First-principles data

| Compound | Symmetry | Functional | Result |
|---|---|---|---|
| C18H19NO | P-1 | r²SCAN+rVV10 | density of states effective mass for electrons 2.8 m0; Nc at 300 K 1.2e+20 cm^-3; energy separation between the two lowest conduction bands 0.10 eV; mh 16 m0; valence-band density-of-states effective mass 8.7 m0; NV (300 K) 6.4e+20 cm^-3 |
| Tl3Ac2PuS6 | C2/m | r²SCAN+rVV10 | density of states effective mass for electrons 13 m0; Nc at 300 K 1.2e+21 cm^-3; energy distance to the next-lowest conduction band with the same spin orientation 0.06 eV; valence-band density-of-states effective mass 19 m0; NV (300 K) 2.1e+21 cm^-3; splitting between the top valence band and the next same-spin band 0.14 eV |
| BaHoAuTe3 | Cmcm, orthorhombic | r²SCAN+rVV10 | density of states effective mass for electrons 0.97 m0; Nc at 300 K 2.4e+19 cm^-3; energy separation between the two lowest conduction bands 0.10 eV; mh 0.37 m0; valence-band density-of-states effective mass 0.44 m0; NV (300 K) 7.3e+18 cm^-3 |
| Sr(AsF6)(BF4) | Pnma, orthorhombic | r2SCAN | density of states effective mass for electrons 1.2 m0; Nc at 300 K 3.4e+19 cm^-3; energy separation between the two lowest conduction bands 0.22 eV; mh 28 m0; valence-band density-of-states effective mass 14 m0; NV (300 K) 1.3e+21 cm^-3 |
| RbAgYBr5 | C2/c, monoclinic | r²SCAN+rVV10 | density of states effective mass for electrons 0.71 m0; Nc at 300 K 1.5e+19 cm^-3; energy separation between the two lowest conduction bands 0.34 eV; mh 2.1 m0; valence-band density-of-states effective mass 1.8 m0; NV (300 K) 6.2e+19 cm^-3 |
| Sr4N2IF | R-3m, rhombohedral | r2SCAN | density of states effective mass for electrons 0.37 m0; Nc at 300 K 5.5e+18 cm^-3; energy separation between the two lowest conduction bands 1.60 eV; mh 14 m0; valence-band density-of-states effective mass 29 m0; NV (300 K) 3.9e+21 cm^-3 |
| BaCuOsO6 | C2, monoclinic | r2SCAN | density of states effective mass for electrons 8.2 m0; Nc at 300 K 5.9e+20 cm^-3; energy distance to the next-lowest conduction band with the same spin orientation 0.01 eV; mh 3.3 m0; valence-band density-of-states effective mass 3.7 m0; NV (300 K) 1.8e+20 cm^-3 |
| Sr2GeTe4 | Ama2, orthorhombic | r²SCAN+rVV10 | density of states effective mass for electrons 0.30 m0; Nc at 300 K 4.2e+18 cm^-3; energy separation between the two lowest conduction bands 1.04 eV; mh 1.1 m0; valence-band density-of-states effective mass 1.9 m0; NV (300 K) 6.6e+19 cm^-3 |
| RbNa3Au2Sb2 | Pm | r²SCAN+rVV10 | density of states effective mass for electrons 0.30 m0; Nc at 300 K 4.1e+18 cm^-3; energy separation between the two lowest conduction bands 0.93 eV; mh 1.1 m0; valence-band density-of-states effective mass 2.1 m0; NV (300 K) 7.8e+19 cm^-3 |
| CaYP7O20 | C2/c, monoclinic | r2SCAN | density of states effective mass for electrons 0.57 m0; Nc at 300 K 1.1e+19 cm^-3; energy separation between the two lowest conduction bands 0.69 eV; mh 25 m0; valence-band density-of-states effective mass 11 m0; NV (300 K) 9.8e+20 cm^-3 |
| Cs2Ce2HfS6 | C2/m, monoclinic | r²SCAN+rVV10 | density of states effective mass for electrons 0.68 m0; Nc at 300 K 1.4e+19 cm^-3; energy distance to the next-lowest conduction band with the same spin orientation 0.24 eV; energy offset to the CBM of the other spin channel 0.12 eV; mh 46 m0; valence-band density-of-states effective mass 12 m0 |
| Cs2RbRhO2 | Pnnm, orthorhombic | r²SCAN+rVV10 | density of states effective mass for electrons 20 m0; Nc at 300 K 2.3e+21 cm^-3; energy distance to the next-lowest conduction band with the same spin orientation 0.00 eV; mh 3.0 m0; valence-band density-of-states effective mass 6.0 m0; NV (300 K) 3.7e+20 cm^-3 |
| La3Ga2AlO9 | P-3m1, trigonal | r2SCAN | density of states effective mass for electrons 0.97 m0; Nc at 300 K 2.4e+19 cm^-3; energy separation between the two lowest conduction bands 0.00 eV; mh 1.7 m0; valence-band density-of-states effective mass 7.6 m0; NV (300 K) 5.3e+20 cm^-3 |
| Rb2PaPuO6 | P4/mmm, tetragonal | r2SCAN | density of states effective mass for electrons 12 m0; Nc at 300 K 9.9e+20 cm^-3; energy distance to the next-lowest conduction band with the same spin orientation 0.23 eV; mh 27 m0; valence-band density-of-states effective mass 26 m0; NV (300 K) 3.3e+21 cm^-3 |
| PbMnPtO6 | P-31c, trigonal | r2SCAN | density of states effective mass for electrons 0.63 m0; Nc at 300 K 1.3e+19 cm^-3; energy distance to the next-lowest conduction band with the same spin orientation 0.73 eV; mh 4.2 m0; valence-band density-of-states effective mass 7.6 m0; NV (300 K) 5.3e+20 cm^-3 |
| SrV2SiO8 | P-3, trigonal | r2SCAN | density of states effective mass for electrons 18 m0; Nc at 300 K 2e+21 cm^-3; energy separation between the two lowest conduction bands 0.00 eV; mh 2.5 m0; valence-band density-of-states effective mass 3.3 m0; NV (300 K) 1.5e+20 cm^-3 |
| Fr2NaMoI6 | Fm-3m | r²SCAN+U+rVV10 | density of states effective mass for electrons 0.66 m0; Nc at 300 K 1.3e+19 cm^-3; energy distance to the next-lowest conduction band with the same spin orientation 0.32 eV; mh 1.3 m0; valence-band density-of-states effective mass 4.4 m0; NV (300 K) 2.3e+20 cm^-3 |
| Rb3PmSm2S6 | C2/m | r²SCAN+rVV10 | density of states effective mass for electrons 1.4 m0; Nc at 300 K 3.9e+19 cm^-3; energy separation between the two lowest conduction bands 0.38 eV; mh 0.90 m0; valence-band density-of-states effective mass 1.8 m0; NV (300 K) 6e+19 cm^-3 |
| Zn2MnPN4 | I-42m, tetragonal | r2SCAN | density of states effective mass for electrons 0.84 m0; Nc at 300 K 1.9e+19 cm^-3; energy distance to the next-lowest conduction band with the same spin orientation 1.83 eV; mh 0.60 m0; valence-band density-of-states effective mass 0.86 m0; NV (300 K) 2e+19 cm^-3 |
| RbKMg2H6 | P4/mmm, tetragonal | r2SCAN | density of states effective mass for electrons 0.37 m0; Nc at 300 K 5.6e+18 cm^-3; energy separation between the two lowest conduction bands 1.30 eV; mh 0.75 m0; valence-band density-of-states effective mass 1.7 m0; NV (300 K) 5.7e+19 cm^-3 |
| Cs3Rb2ReO6 | C2/m | r2SCAN | density of states effective mass for electrons 1.3 m0; Nc at 300 K 3.9e+19 cm^-3; energy separation between the two lowest conduction bands 0.29 eV; mh 6.5 m0; valence-band density-of-states effective mass 15 m0; NV (300 K) 1.4e+21 cm^-3 |
| K4PtP2S8 | P-1, triclinic | r²SCAN+rVV10 | density of states effective mass for electrons 2.4 m0; Nc at 300 K 9.4e+19 cm^-3; energy separation between the two lowest conduction bands 0.51 eV; mh 4.5 m0; valence-band density-of-states effective mass 6.7 m0; NV (300 K) 4.3e+20 cm^-3 |
| NaTlSr2Br6 | R3, rhombohedral | r²SCAN+rVV10 | density of states effective mass for electrons 0.95 m0; Nc at 300 K 2.3e+19 cm^-3; energy separation between the two lowest conduction bands 1.04 eV; mh 5.4 m0; valence-band density-of-states effective mass 7.3 m0; NV (300 K) 4.9e+20 cm^-3 |
| PdS2O7 | P21/c | r2SCAN | density of states effective mass for electrons 19 m0; Nc at 300 K 2e+21 cm^-3; energy distance to the next-lowest conduction band with the same spin orientation 0.00 eV; mh 6.6 m0; valence-band density-of-states effective mass 7.3 m0; NV (300 K) 4.9e+20 cm^-3 |